Simulation summary

crystal; case; functional; remark; segregation energy from its most stable form, off the lattice sites beside an empty Si site, in bulk NiSi2 (negative if bound) [eV]
C substituting for Si at the metastable form of the coincidence interface of Si-terminated NiSi2(111) with O-terminated α-quartz SiO2(0001); most compressed Si site substituted (one solute per 0.88 nm²), 7:4 commensurate cells, misorientation 19.1°, SiO2 strains 2.4% and 2.4%; DFT-r2SCAN; "not checked against measurements; an idealized interface, with no sites tried inside the SiO2; the partner has distorted; the clean interface may be only metastable"; 0.76